DFT results

According to PBEsol, monoclinic ordered MgS0.25Se0.5Te0.25 [No. 6] has a density of 3.217 g cm⁻³, an average nearest-neighbor distance ⟨dNN⟩ of 2.537 Å, a lattice parameter a of 6.812 Å, a cell parameter along the b axis of 4.253 Å, a c of 7.390 Å and an angle between the a and c axes of the conventional cell of 90.14 °.
According to PBE, trigonal In3PAs2 [No. 156] has a density of 5.098 g cm⁻³, an average nearest-neighbor distance ⟨dNN⟩ of 2.628 Å, a lattice parameter a of 4.320 Å, a c of 10.59 Å and a mean bond length between the In site and its 4 nearest neighbours of 2.646 Å.